DFT results

Compound & Case & Functional & Remark & Result \\
\hline
Al(acac)(CH3)2* → Al(acac)(CH3)* + CH3* step on rhodium (100) & acac: acetylacetonate & rev-vdW-DF2 & this method puts whole depositions too far uphill & reaction energy (each species adsorbed separately) -0.66 eV \\
cleavage of hydrogen from surface-bound CH2CH, with C2H2 and H both staying adsorbed, on NiAl(100) terminated by aluminum & - & optB88-vdW//rev-vdW-DF2 & not checked against measurements & reaction energy (each species adsorbed separately) -0.40 eV \\
bond-breaking step HCOOH* → CHOH* + oxygen adatom on molybdenum (321) with a preadsorbed CH2CHCH2 density of 2.7 nm⁻² & A = 1.11 nm² & r2SCAN+rVV10//rev-vdW-DF2 & not checked against measurements & reaction energy (each species adsorbed separately) -0.98 eV \\
Ge(110):H (1 H per top Ge) & etch step (*Ge)(*GeH)2GeI + HI(g) → (*GeH)2GeI2 + *GeH (HI breaking the Ge-Ge back bond), in-plane cell area of 1.36 nm² & RPBE//r2SCAN+rVV10 & not checked against measurements; other bonds change too & reaction energy (from the separated reactants to the product) 0.09 eV \\
cyclo[CH(O)CHCH2CH2CHCH]* + * → cyclo[CH(O)CHCHCH2CHCH]* + H* over Ir(100) & - & rev-vdW-DF2 & not checked against measurements & reaction energy (each species adsorbed separately) -0.56 eV \\
CH3OH* → CH3* + OH* on C2H5-precovered Ru(10-15) (5.9 C2H5/nm²) & A = 1.35 nm² & rev-vdW-DF2 & not checked against measurements; the layer rearranges into a higher form than its reference, and a lower one may exist; the layer rearranges into a lower form than its reference; the layer has a lower arrangement that the search missed; the search may have missed a lower arrangement of the layer & reaction energy (each species adsorbed separately) -0.32 eV \\
Ru(CH3CH(CH2)CH3)Cl3* -> Ru(CH3C(CH2)CH3)Cl3* + H* on RuAl(110), Al/Ru terminated & - & RPBE//rev-vdW-DF2 & this method puts whole depositions too far uphill & reaction energy (each species adsorbed separately) 0.12 eV \\
bare α-quartz SiO2(0001), closed by siloxane bridges & reaction AlMe3 → AlMe2* + Me* (dissociative adsorption), 1.44 nm² cell & HSE06-D3(BJ)//r2SCAN+rVV10 with a ωB97M-V cluster correction & not checked against measurements; another bond may react more easily; may be largely strain & reaction energy (from the separated reactants to the product) 1.46 eV \\